First-principles data

Calculations on an O atom (bonded to 3 Ga at 1.86 to 1.95 Å) in amorphous In-Ga oxide (In:Ga = 1:1) (defect-free, quenched sample 2) with r²SCAN with semicore states (remark: such values missed their lab check; a learned potential made the glass) yield a C_Q (e²qQ/h) of ¹⁷O of 6.13 MHz.
With r²SCAN with semicore states, we obtain for an O atom (bonded to 1 In and 3 Zn at 1.97 to 2.24 Å) in amorphous indium-zinc oxide (1:3 In:Zn) (defect-free, melt-quenched sample 4) (remark: such values missed their lab check; a learned potential made the glass) a C_Q (e²qQ/h) of ¹⁷O of 2.41 MHz.
Calculations on an O atom (bonded to 3 In and 1 Zn; 3.26 Å from the defect) at an O vacancy (charge +2; the missing O was bonded to 2 In and 2 Zn; nearest metals In at 2.4 Å, Zn at 2.5 Å, Zn at 2.5 Å, In at 2.7 Å and Zn at 3.0 Å) in amorphous In-Ga-Zn oxide (In:Ga:Zn = 5:1:3) with HSE06 on r²SCAN geometries (remark: such values missed their lab check; a learned potential made the glass) yield a C_Q (e²qQ/h) of ¹⁷O of 2.32 MHz.
Calculations on an O atom (bonded to 3 Ga at 1.84 to 1.97 Å) in Ga2O3 in the amorphous phase (defect-free, melt-quenched sample 2) with r²SCAN (remark: such values missed their lab check; a learned potential made the glass; the sign means little, as η is near 1) yield a C_Q (e²qQ/h) of ¹⁷O of 3.68 MHz and an asymmetry parameter of the nuclear quadrupole interaction of 0.98.
Calculations on an O atom (bonded to 4 In; 2.95 Å from the defect) at interstitial H (charge -1; as a hydroxyl; nearest metals In at 2.7 Å, In at 2.7 Å, In at 2.8 Å, In at 3.0 Å and In at 3.1 Å) in amorphous In2O3 with LAK on r²SCAN geometries (remark: such values missed their lab check; a learned potential made the glass; it may ionize in a larger cell; metals trap two of the electrons, and in HSE06 such forms are almost never as stable as charge +1) yield a C_Q (e²qQ/h) of ¹⁷O of -2.58 MHz.
With HSE06 on r²SCAN geometries, we obtain for an O atom (bonded to 3 In and 1 Zn; 2.75 Å from the defect) at an O vacancy holding two H (charge 0; as two H on metals; the missing O was bonded to 2 In and 2 Zn; nearest metals Zn at 2.1 Å, In at 2.2 Å, Zn at 2.6 Å, In at 3.2 Å and Ga at 3.4 Å) in low-density non-crystalline InGaZnO4 (mass density 5.24 g/cm³) (remark: such values missed their lab check; a learned potential made the glass; includes a lasting rearrangement of the glass) a C_Q (e²qQ/h) of ¹⁷O of 2.78 MHz.
Calculations on an O atom (bonded to 1 In and 3 Zn; 3.01 Å from the defect) at interstitial H (charge -1; as a hydroxyl; nearest metals Zn at 2.5 Å, Zn at 2.6 Å, In at 2.7 Å, In at 2.9 Å and Zn at 2.9 Å) in amorphous 2:1:3 indium-gallium-zinc oxide with HSE06 on r²SCAN geometries (remark: such values missed their lab check; a learned potential made the glass; it may ionize in a larger cell; metals trap two of the electrons, and in HSE06 such forms are almost never as stable as charge +1) yield a C_Q (e²qQ/h) of ¹⁷O of 3.99 MHz.
Calculations on an O atom (bonded to 1 Ga and 3 Zn; 3.07 Å from the defect) at interstitial H (charge -1; as H on metal; nearest metals Zn at 1.6 Å, Zn at 1.8 Å, Zn at 2.6 Å, Ga at 2.9 Å and Zn at 3.2 Å) in amorphous gallium-zinc oxide (1:5 Ga:Zn) with LAK on r²SCAN geometries (remark: such values missed their lab check; a learned potential made the glass; usually not the lowest form at this charge) yield a C_Q (e²qQ/h) of ¹⁷O of -2.93 MHz.